DFT results

We ran rVV10 on a neutral Ge monovacancy (site 2 of 2) in Sc2Ge2Te5 (R3m) (simulation box of 36 atoms) and found that its electronic density of states near the Fermi level (within about 0.4 eV) is 0.306 states/eV per atom. When Ir5MoTi4 (110) (P4/mmm) (8.1 Å thick film) is calculated with DFT (r2SCAN), the avg. NN distance rNN is 2.578 Å, the distance between the top and bottom atomic planes of the slab is 6.737 Å and the shortest nearest-neighbor distance is 2.444 Å. We ran PET-OMat-S (machine-learned potential) on Ga3ZnPu2 (R-3m) and found that its Hill-averaged shear modulus GH is 35.68 GPa, its E_VRH is 90.86 GPa, its highest zone-center phonon frequency of the computed cell is 234.9 1/cm, its E_mix (ref. PuZn2 and PuGa2, both Fd-3m) is -24.22 meV per atom, its Hill-averaged Poisson ratio is 0.273 and its longitudinal acoustic velocity (polycrystalline average) is 3.232 km/s. We ran hybrid DFT (HSE06) on a neutral Zn antisite on the Se site (site 5 of 6) in ZnCd5Se6 (P3m1) (36-atom supercell, referenced to the pure elements) (remark: doubtful: it includes the strain energy of another functional's geometry) and found that its formation energy is 4.5 eV. When GaZnCuSe3 (010) (Cm) (5.9 Å thick film) is calculated with hybrid DFT (HSE06), the surface energy γ is 0.4 J/m². When Ag3Au2 (C2/m) is calculated with PET-OMAD-S (machine-learned potential), the volume is 17 A^3/atom. We ran DFT (r2SCAN) on ordered Sr0.8Ca0.2S (100) (I4/mmm) (8.4 Å thick film) and found that its surface energy γ is 0.9 J/m². When AuK5I4 (100) (I4/mmm) (9.8 Å thick film) is calculated with hybrid DFT (HSE06), the avg. NN distance rNN is 3.439 Å, the distance between the top and bottom atomic planes of the slab is 7.689 Å and the shortest nearest-neighbor distance is 3.357 Å. When a neutral Te self-interstitial in CdGeTeO6 (P312) (27-atom supercell, referenced to the pure elements) is calculated with BEEF-vdW (remark: doubtful: it includes the strain energy of another functional's geometry), the formation energy is 5.5 eV. When AlSiP3 (100) (Pnma) (5.9 Å thick film) is calculated with PBEsol+D3(BJ) (remark: doubtful: the cells may differ in a second way, such as a distortion that only some of them made, so their differences needn't come from the stated change), the electron affinity is 4.1 eV. When a neutral Ba monovacancy (next to 2 Se and 4 Te) in ordered BaSe0.25Te0.75 (Cmmm) (simulation box of 32 atoms) is calculated with DFT (r2SCAN) (remark: doubtful: the moment doesn't fit the electron count, so bands are partly filled on this k-mesh), the total spin moment per cell is 1.5 Bohr magnetons and the largest single-site spin moment (m_max) is 0.406 Bohr magnetons. When a neutral Ga-on-Sc antisite in Sc3PtGa5 (P-62m) (27-atom cell) is calculated with HISS, the electronic density of states near the Fermi level (within about 0.4 eV) is 0.191 states/eV per atom. We ran HISS on a (100) slab of Mo4W4Nb3 (~14 Å thick, indexed on the ordered crystal's axes, outermost W replaced by Co) (remark: doubtful) and found that its workfunction is 4.5 eV. We ran optPBE-vdW on the (110) surface of Sc5GeTe4 (I4/m) (12.9 Å film) and found that its electronic density of states near the Fermi level (within about 0.2 eV) is 0.702 states/eV per atom. When a Te-for-Se substitution (site 1 of 2) in Cu3PS2Se2 (Pmn21) (1-in-8 replacement) is calculated with vdW-DF-C09 (remark: doubtful: it includes the strain energy of another functional's geometry), the substitution energy is 0.7 eV. We ran DFT (LDA) on Hf2N2Se (Immm) (remark: doubtful: it includes the strain energy of another functional's geometry) and found that its ΔEf is -1.8 eV per atom.